At the r²SCAN level, In7As2Sb5 (space group R3m) shows an elastic constant C44 of 20.69 GPa, a Poisson's ratio (Hill average) of 0.288, a Vickers hardness (empirical estimate) of 3.461 GPa, a longitudinal speed of sound in a polycrystal of 3.720 km/s, a transverse speed of sound in a polycrystal of 2.029 km/s and an elastic Debye temperature of 209.4 K.
At the MACE-MPA-0 (machine-learned potential) level, Sc₃AlN (space group P6₃/mmc) shows an elastic constant C44 of 19.84 GPa, a Poisson's ratio (Hill average) of 0.257, a longitudinal speed of sound in a polycrystal of 6.356 km/s, a transverse speed of sound in a polycrystal of 3.637 km/s and an elastic Debye temperature of 459.6 K.